First-principles data

Calculations on monoclinic Mo3PtSe2S2Te4 in Cm, No. 8 with DFT (LDA) (remark: doubtful: it includes the strain energy of another functional's geometry) yield an energy of mixing from Mo3PtS4Te4 and Mo3PtSe4Te4 in the R3m structure of 5.668 meV/atom.